Simulation summary

compound; symmetry; system; theory; remark; result; observed
CsNa2AgO2; I4/mmm; -; r2SCANh; -; theoretical smallest direct gap 3.397 eV; -
CaPb3Ge2O8; C2, monoclinic; +1% axial strain along [010] at fixed cross-section; hybrid DFT (HSE06); -; theoretical band gap 4.01 eV; -
SrSbAsO6; P312, trigonal; -; DFT (r2SCAN); -; median energy of the optical transitions 10.64 eV; -
Hf3Ni3Ge2Si; P-62m, hexagonal; (10-10) biaxial strain, ε = +1.2%; vdW-DF-cx; -; theoretical band gap 0.00 eV; -
β-Ge3N4; P63/m; +3% biaxial strain in the (11-20) plane; DD-r2SCANH; -; theoretical band gap 3.79 eV; -
GeSi5N8; F-43m; -; DFT-PBEsol; without LO-TO splitting; highest zone-center phonon 960 cm⁻¹; -
Au3Cu3Ga2; Pmmm, orthorhombic; -; r2SCAN+SOC; -; theoretical band gap 0.00 eV; -
TaNb2Se6H3; Cm, monoclinic; ordered Cm structure with 67% unlike-atom pairs; HSE06+D3; -; volume 16.7 Å³ per atom; -
Pb2O3; P21/c; -; SOGGA; doubtful: it includes the strain energy of another functional's geometry; formation energy -1.01 eV per atom; formation enthalpy = -491.7 kJ/mol (298 K)
Cd2HgSSe2; P-3m1, trigonal; -; DFT (r2SCAN); -; "density 7.594 g/cm³; mean distance to the nearest neighbour 2.804 Å; lattice constant a 3.979 Å; lattice constant c 9.813 Å; mean distance from the Hg site to its 6 nearest neighbours 2.868 Å"; -
MgSnS3; C2/c, monoclinic; -; SCAN; doubtful; hole mass (harmonic mean over directions) 1.375 m_e; -
Y3TaO7; Cmcm, orthorhombic; -; r2SCAN-L; doubtful: it includes the strain energy of another functional's geometry; formation energy -3.63 eV per atom; -
C6H14N8NiO2; P21/c; at 4 GPa; r2SCAN+rVV10; -; theoretical band gap 1.42 eV; -
Cd2ScBiO6; R3, rhombohedral; -; hybrid DFT (HSE06); -; "density 7.365 g/cm³; mean distance to the nearest neighbour 2.107 Å; lattice constant a 5.579 Å; lattice constant c 14.42 Å; mean distance from the Sc site to its 6 nearest neighbours 2.128 Å"; -
V2FeCo; P4/mmm, tetragonal; keeping the Ti2FeCo lattice; DFT-PBEsol; -; "mean distance to the nearest neighbour 2.525 Å; mean distance from the V site to its 8 nearest neighbours 2.533 Å"; -
PbZnSn2SeS3; Cm, monoclinic; -; MGGAC; doubtful: the gap is so narrow that the bands may be inverted; hole mass (harmonic mean over directions) 0.246 m_e; -